Calculated properties

With r2SCAN+rVV10, we obtain for TiO2(110) [P42/mnm] covered by cubic RhSi(111) (remark: this method failed a lab check: work of separation) a work of separation of 1.05 J/m².